First-principles data

- Bi2O2S(100) surface in Pnnm, no. 58, 5.7 Å slab: r2SCAN+rVV10 surface energy 0.79 J/m²
- LaIn3Bi2(001) surface in C2/c, no. 15, 9.2 Å slab: PET-OMat-S (machine-learned potential) surface energy 0.26 J/m²
- SrVZnF6(11-20) surface in P312, no. 149, 10.8 Å slab: r2SCAN surface energy 0.70 J/m²
- CsHSe(11-20) surface in R3m, no. 160, 14.0 Å slab: LDA surface energy 0.21 J/m²
- WNi4 in I4/m, (101) surface, 9.0 Å film: MEAM (force field) surface energy 2.03 J/m²
- Cs2Ge3Te5(010) surface in C2/m, no. 12, 8.7 Å slab: SCAN+rVV10 (remark: doubtful: it includes the strain energy of another functional's geometry) surface energy 0.29 J/m²
- rock-salt AgF in Fm-3m, (001) surface, 4.9 Å film: r2SCAN (remark: doubtful: it includes the strain energy of another functional's geometry) surface energy 0.34 J/m²
- TaV5C4(100) surface in C2/m, no. 12, 6.1 Å slab: HSE06 (remark: doubtful: it includes the strain energy of another functional's geometry) surface energy 2.56 J/m²
- PbPo in Fm-3m, (110) surface, 9.3 Å film: r2SCAN surface energy 0.23 J/m²
- La4Sn2O in I4/mmm, (100) surface, 4.8 Å film: HSE06 (remark: doubtful: it includes the strain energy of another functional's geometry) surface energy 0.78 J/m²
- hexagonal Laves phase HfFe2(10-10) surface, 12.6 Å slab: r2SCAN+rVV10 (remark: doubtful: it includes the strain energy of another functional's geometry) surface energy 2.81 J/m²
- RbSb(010) surface in P2_1/c, no. 14, 10.7 Å slab: WC (remark: doubtful: it includes the strain energy of another functional's geometry) surface energy 0.36 J/m²
- NbRh5(100) surface in Cmmm, no. 65, 3.8 Å slab: HISS (remark: doubtful: it includes the strain energy of another functional's geometry) surface energy 2.90 J/m²
- Ba4SrAu in P21/m, (010) surface, 4.2 Å film: MACE-MPA-0 (machine-learned potential) surface energy 0.29 J/m²
- Ag5Se2S(100) surface in Imm2, no. 44, 8.8 Å slab: r2SCAN (remark: doubtful: it includes the strain energy of another functional's geometry) surface energy 0.24 J/m²
- Co3CuAl2(11-20) surface in P3m1, no. 156, 5.2 Å slab: r2SCAN (remark: doubtful) surface energy 1.79 J/m²